Ag3Bi3InS8 (R-3m) / r2SCAN / computed band gap with spin-orbit coupling 0.00 eV
ScPtCu4 (F-43m) / r2SCAN / computed band gap with spin-orbit coupling 0.00 eV
Hf2ZrGa (P4/mmm) / r2SCAN / computed band gap with spin-orbit coupling 0.00 eV
LaAc3Cr4O12 (Pm) / r²SCAN+U / computed band gap with spin-orbit coupling 2.86 eV
Rb4UNp3S8 (R-3m) / r²SCAN+rVV10 / computed band gap with spin-orbit coupling 0.00 eV
Sc3ZrC2Te2 (P3m1) / r2SCAN / computed band gap with spin-orbit coupling 0.00 eV
AuGeSe3 (C2/m) / HSE06 / computed band gap with spin-orbit coupling 0.00 eV
PtIn (C2/m) / r2SCAN / computed band gap with spin-orbit coupling 0.00 eV
Ba5SrBi4 (C2/m) / r²SCAN+rVV10 / computed band gap with spin-orbit coupling 0.00 eV
Pt6CuGa (Fm-3m) / r2SCAN / computed band gap with spin-orbit coupling 0.00 eV
Sc2HfSi2 (P4/mbm) / r2SCAN / computed band gap with spin-orbit coupling 0.00 eV
Y6Ir5Pd (Immm) / r2SCAN / computed band gap with spin-orbit coupling 0.00 eV